First-principles data

compound, space group, system, functional, remark, result
diamond cubic silicon, "Fd-3m, no. 227", "pair made of interstitial Cl and substitutional Ge, total magnetic moment 0 μB for q = +1 and 1 μB for q = 0", DD-r2SCAN, the pair isn't bound at some charges, (+1/0) charge transition level above the VBM 1.03 eV; (+1/0) charge transition level below the CBM 0.12 eV
wurtzite gallium(III) nitride, "P6_3mc, no. 186", "pair made of Li incorporated on the Ga sublattice and Ge incorporated on the Ga sublattice, total magnetic moment 2 μB for q = +1 and 1 μB for q = 0", HSE06, -, (+1/0) charge transition level above the VBM 0.25 eV; (+1/0) charge transition level below the CBM 2.97 eV
wurtzite aluminum nitride, "P6_3mc, no. 186", "pair made of Y incorporated on the Al sublattice and B incorporated on the Al sublattice, most stable geometry for each charge state", HSE06, it may have changed its form; not checked against measurements, "defect level E(0/-1) − E_v, (001) biaxial strain of -2% 5.963 eV"
2 × 1 H-covered (001) surface of cubic 3C-SiC, -, "reaction Al(CH3)3(g) + H* → Al(CH3)2* + CH4(g) (exchange with a surface group; the two bonds swap partners) at a surface Si atom, slab model with a 1.52 nm² lateral cell", HSE06-D3(BJ)//r2SCAN+rVV10, not checked against measurements, E_a from the adsorbed state 1.31 eV; TS energy vs. separated reactants 0.68 eV; reverse barrier height with respect to the products in their adsorbed state 1.63 eV; overall kinetic barrier for reaction and desorption (largest cumulative climb between any state and a later one) 1.31 eV
the reaction SiO* → O* + Si* on Si-terminated Mo3Si(110) precovered with 17.7 Si per nm², -, 1.35 nm² cell, rev-vdW-DF2, "this method missed its lab check on clean surfaces' barriers; the surface itself rearranges; the barrier may be too high, as the path starts above the reactants' lowest state; the search may have missed a lower arrangement of the layer", "E_TS − E_IS, with the adsorbed reactant as initial state 0.86 eV; transition-state energy relative to the separately adsorbed products 1.07 eV"
"C-doped m-ZrO2 (P21/c), 1.56% of anion sites substituted, with 1.56% compensating O vacancies", -, Zr32CO62 cell at its equilibrium lattice parameters, LDA, not checked against measurements, smallest of the three pseudocubic lattice parameters 5.100 Å; median of the three pseudocubic lattice parameters 5.175 Å; longest cell edge in the pseudocubic setting 5.262 Å
a single Co adatom on Ru(0001) with Cr in a quarter of its top layer, -, -, RPBE, the same calculation in r2SCAN+rVV10 missed its lab check on metal adatoms; the added element's arrangement is assumed, adsorption energy relative to the free atom (negative = bound) -3.671 eV
HfSiO4, I41/amd, "vanadium (V, which isn't a vacancy) on Hf's site, net spin 2 μB at charge -1 and 3 μB at charge -2", HSE06, -, (−1/−2) charge transition level above the VBM 5.16 eV; (−1/−2) charge transition level below the CBM 2.08 eV
amorphous In-Ga-Zn oxide (In:Ga:Zn = 1:2:1), -, "In atom (bonded to 5 O at 2.10 to 2.21 Å), defect-free, quenched sample 8", r2SCAN with semicore states, "such values missed their lab check, which had only other elements; a learned potential made the glass", nuclear quadrupole interaction constant C_Q(¹¹⁵In) 270 MHz
the gas-phase dissociative electron attachment e⁻ + YCl3(NMe3) → YCl2(NMe3)⁻ + Cl, -, -, PBE0-D3(BJ)//ωB97X-D3(BJ), not checked against measurements, thermochemical threshold at 0 K 5.24 eV
gaseous GaMe2Br, -, name: bromodimethylgallium, G0W0@ωB97X-D3(BJ)//ωB97X-D3(BJ), not checked against measurements, "electron binding energy of occupied level 8, numbered downward from the highest with degenerate levels taken together 22.4 eV; electron binding energy of occupied level 9, numbered downward from the highest with degenerate levels taken together 23.3 eV; electron binding energy of occupied level 10, numbered downward from the highest with degenerate levels taken together 26.4 eV"
the Mo adatom on Mo/Si-terminated C11b MoSi2(110), -, ideal cut, r2SCAN, not checked against measurements; its lowest form is Mo on Si's site plus Si adatom; uses lower magnetic states in which it wasn't relaxed; this ideal face wouldn't be stable in equilibrium, Vineyard prefactor for hopping along [-110] 34 THz; imaginary frequency of the transition state for diffusion along [-110] (absolute value) 1.8 THz
1L MgBr2 on 1L GaSe in parallel orientation with AbbA BcA registry, -, "stacking sequence read from the bottom up, capital letters denote anions, lattice-matched by strain", optB86b-vdW, not checked against measurements, absolute VBM position (referenced to the vacuum above) -5.810 eV; CBM vs. vacuum (top surface) -3.968 eV
LaF3(0001), -, "ligand transfer F* + SiBr(CH3)3 → Br* + SiF(CH3)3, which hands Br to a top La atom (originally bonded to 9 F), 1.33 nm² cell", ωB97M-V//r2SCAN+rVV10, r2SCAN+rVV10 missed its lab check on barriers, E_a from the adsorbed state 0.70 eV; E_TS relative to the separated reactants 0.03 eV; energy barrier of the back reaction from the adsorbed products 0.42 eV
amorphous In-Ga-Zn-O (In:Ga:Zn = 3:1:1), -, "O atom (of a hydroxyl; neighbours Zn at 1.91 Å (which has 5 O), In at 2.15 Å (6 O), In at 2.59 Å (6 O); H at 0.999 Å; 1.0 Å from the defect) at interstitial H (charge -1; as a hydroxyl; nearest metals Zn at 2.3 Å, In at 2.4 Å, In at 2.5 Å, In at 3.0 Å and In at 3.2 Å)", HSE06 on r2SCAN geometries, "such values missed their lab check; a learned potential made the glass; it may ionize in a larger cell; metals trap two of the electrons, and in HSE06 such forms are almost never as stable as charge +1; the sign means little, as η is near 1", ¹⁷O QCC (C_Q) 4.11 MHz; electric field gradient asymmetry parameter 0.99
Ta2AlC, P63/mmc, interstitial Na, optB86b-vdW on r2SCAN geometries, not checked against measurements; it pushes an atom of Al off its site, E_sol(Na) vs. bulk Na 4.63 eV
cubic indium(III) phosphide (InP), "F-43m, no. 216", "P-site Ge at the 30° In-core Shockley partial, Burgers vector 1/6⟨112⟩, line along ⟨110⟩, glide plane (111), core structure: glide set, with its core atoms paired along the line, one defect per 16.7 Å of line", r2SCAN, -, "nearest-neighbor distance of Ge in bulk, q = -1 2.56 Å; Lowdin charge of Ge, bulk defect in charge state -1 -0.38 e"
rutile stannic oxide, "P4_2/mnm, no. 136", "Ni incorporated on the Sn sublattice, charge +1, spin 1/2, about C2v symmetry, nucleus: Ni with 6 O at 1.85 to 1.93 Å, part of the defect, 1.93 Å from the atom with the most spin", r2SCAN on HSE06 geometries, transition-metal guests' couplings missed their lab check, isotropic ⁶¹Ni hyperfine interaction 13.6 MHz; axial nickel-61 hyperfine coupling constant b (convention A∥ = a + 2b) 1.57 MHz
clean β-Si3N4(0001) surface, -, "Xe atom (bonded to Si of the surface) of reacted XeF2 (split into Xe (on Si) and 2 × F (on Si)), coverage 0.67 × 10¹⁴ cm⁻²", r2SCAN ΔSCF on r2SCAN+rVV10 geometries, "not checked against measurements; the surface is metastable, as it has a lower form; other products may be lower", ΔBE_initial(Xe 3d5/2) vs. Xe bonded to 2 F in XeF2(g) -1.88 eV
NO adsorbed on CH2CHCHCH2-precovered Mo(110) with 1.8 CH2CHCHCH2 per nm², -, slab area 1.12 × 10⁻¹⁴ cm² per cell, RPBE//rev-vdW-DF2, the same calculation in rev-vdW-DF2 missed its lab check on clean surfaces; the layer rearranges into a lower form than its reference, adsorption energy (negative values indicate binding) -3.04 eV; weakening of adsorption relative to the clean surface (positive if weaker) -0.07 eV
amorphous In-Ga-Zn oxide (In:Ga:Zn = 1:3:2), -, "Ga atom (bonded to 4 O; 3.96 Å from the defect) at interstitial H (charge +1; as a hydroxyl; nearest metals Zn at 2.4 Å, In at 2.5 Å, Zn at 2.6 Å, Ga at 2.8 Å and Zn at 3.5 Å)", r2SCAN, such values missed their lab check; a learned potential made the glass, ⁷¹Ga quadrupole coupling constant (C_Q) 15.9 MHz; electric field gradient asymmetry parameter 0.20
a-InGaZnO4 at a low density of 4.75 g/cm³, -, "O atom (bonded to 2 In and 1 Ga; 2.55 Å from the defect) at an O vacancy holding one H (charge -1; as H on metal; the missing O was bonded to 3 In; nearest metals In at 1.7 Å, In at 1.7 Å, In at 2.2 Å, Zn at 3.1 Å and Zn at 3.3 Å)", r2SCAN, "not checked against measurements; a learned potential made the glass; it may ionize in a larger cell; metals trap two of the electrons, and in HSE06 such forms are almost never as stable as charge +1; without the cell's charged background, about 0.2 eV higher per unit of positive charge; with the core hole its sign may differ", "initial-state O 1s binding energy relative to the average for oxygen in the defect-free film -0.71 eV; O 1s binding energy shift in the initial-state approximation, relative to the same atom without the defect -0.23 eV"
bare Rh(111), -, "ordered monolayer of the thiol C12H10S (R-SH → RS* + ½ H2, R = biphenyl-4-yl), 3.22 molecules per nm², 1 per cell", r2SCAN+rVV10 on rev-vdW-DF2 geometries, this kind of calculation missed its lab check; such changes were mostly too negative, overlayer-induced change in work function ΔW -1.49 eV
bare amorphous Al2O3, -, "recoil ejection of Al from the surface, kick along the outward normal to the Al atom, which has 4 Al-O bonds to the surface and lies 1.23 Å below the highest atom, 1.11 nm² cell at 0 K, one trajectory after a recoil of 19.55 eV", r2SCAN molecular dynamics, a learned potential made the glass, magnetic moment from the spin density inside the Al's atomic spheres at a simulation time of 41.75 fs 0.00 Bohr magnetons; magnetic moment from the spin density inside the Al's atomic spheres at a simulation time of 49.37 fs 0.01 Bohr magnetons; magnetic moment from the spin density inside the Al's atomic spheres at a simulation time of 59.38 fs 0.01 Bohr magnetons; magnetic moment from the spin density inside the Al's atomic spheres at a simulation time of 70.33 fs 0.02 Bohr magnetons; magnetic moment from the spin density inside the Al's atomic spheres at a simulation time of 80.11 fs 0.03 Bohr magnetons
SiH2Cl2 + CH3SH → SiH2ClSCH3 + HCl (gas-phase protonolysis), -, -, transition-state theory with Eckart tunneling on PW6B95-D3(BJ)//ωB97X-D3(BJ), "the same calculation in ωB97M-V missed its lab check on rates; part of the path wasn't followed, so the barrier may be higher", log10 of the bimolecular rate constant in cm³/(molecule·s) at 100 °C (high-pressure limit) -27.2; log10 of the bimolecular rate constant in cm³/(molecule·s) at 200 °C (high-pressure limit) -24.5; log10 of the bimolecular rate constant in cm³/(molecule·s) at 300 °C (high-pressure limit) -22.6; log10 of the bimolecular rate constant in cm³/(molecule·s) at 400 °C (high-pressure limit) -21.3
"amorphous SiO2 of ordinary density, built by bond switching", -, "reaction Si-O + HCl → Si-Cl + H-O of one molecule with one Si-O bond, at one 1.62 Å bond picked as typical, with the attacked Si bonded to 4 O, and the leaving O to 2 Si at an angle of 127° to the bond, in the product", r2SCAN+rVV10, the glass is a bond-switching model, distance between the attacked Si and the leaving O 4.02 Å; d(Si–Cl) between the attacked atom and the Cl from the molecule 2.06 Å; separation between the incoming molecule's Cl and the transferred H 2.41 Å; interatomic distance between the departing O and the migrating H 0.96 Å
adsorbed CH2C(CH2)NC on the Ni-terminated δ-phase Ni2Si(100) slab (lattice parameters b < a < c) with a preadsorbed SiCl coverage of 8.6 nm⁻², -, slab area 1.05 × 10⁻¹⁴ cm² per cell, optB88-vdW//rev-vdW-DF2, the same calculation in rev-vdW-DF2 missed its lab check on clean surfaces; the layer has a lower arrangement that the search missed; it binds differently on the clean surface, weakening of adsorption relative to the clean surface (positive if weaker) 3.19 eV
amorphous oxide of In and Zn in the atomic ratio 1:3, -, "O atom (bonded to 4 Zn; 2.96 Å from the defect) at interstitial H (charge -1; as a hydroxyl; nearest metals Zn at 2.4 Å, Zn at 2.4 Å, Zn at 2.7 Å, Zn at 2.8 Å and Zn at 2.9 Å)", r2SCAN, "such values missed their lab check; a learned potential made the glass; it may ionize in a larger cell; metals trap two of the electrons, and in HSE06 such forms are almost never as stable as charge +1; includes a lasting rearrangement of the glass", ¹⁷O QCC (C_Q) -2.16 MHz; electric field gradient asymmetry parameter 0.84
amorphous oxide of In and Zn in the atomic ratio 1:5, -, "H atom (of a hydroxyl; nearest O at 0.974 and 2.19 Å; its O has Zn at 2.01 Å (which has 4 O), Zn at 2.10 Å (5 O), Zn at 2.11 Å (4 O)) at interstitial H (charge -1; as a hydroxyl; nearest metals Zn at 2.4 Å, Zn at 2.4 Å, Zn at 2.6 Å, Zn at 2.8 Å and In at 2.9 Å)", HSE06 on r2SCAN geometries, "such values missed their lab check, which had only other elements; a learned potential made the glass; it may ionize in a larger cell; metals trap two of the electrons, and in HSE06 such forms are almost never as stable as charge +1", ²H quadrupole coupling constant C_Q 0.276 MHz; electric field gradient asymmetry parameter 0.02
interstitial H near the interface of Al2O3 on In0.5Ga0.5As(110), -, "0.3 Å into the amorphous Al2O3 from interface 2, the lower (110) face of In0.5Ga0.5As against Al2O3, bonded to 1 As at charge +1, bonded to 1 Al + 1 Ga at charge -1", HSE06, one site in one model; one charge is only metastable; includes a wider rearrangement of the stack; this method missed its lab check; includes rebonding, "total mass-weighted displacement, +1/-1 21.1 amu^½ Å"
diffusion of the Al self-interstitial along the coincidence interface of NiAl(110) with O-terminated α-quartz SiO2(0001), -, "15:8 lattice match, 30° rotation, strains of 2.9% and 0.8% in SiO2", PBEsol, "the same calculation in r2SCAN missed its lab check; an idealized interface; the defect's lowest form includes an antisite, and might come apart", "migration barrier along the easiest direction, referenced to bulk 1.16 eV; migration barrier in the easiest direction minus the bulk's, plus the segregation energy -4.92 eV"
amorphous oxide of Ga and Zn in the atomic ratio 2:1, -, "Ga atom (bonded to 4 O; 2.70 Å from the defect) at interstitial H (charge -1; as a hydroxyl; nearest metals Ga at 2.5 Å, Zn at 2.5 Å, Zn at 2.5 Å, Zn at 2.6 Å and Ga at 2.7 Å)", r2SCAN, such values missed their lab check; a learned potential made the glass; metals trap two of the electrons; includes a lasting rearrangement of the glass, ⁷¹Ga quadrupole coupling constant (C_Q) 10.2 MHz; electric field gradient asymmetry parameter 0.80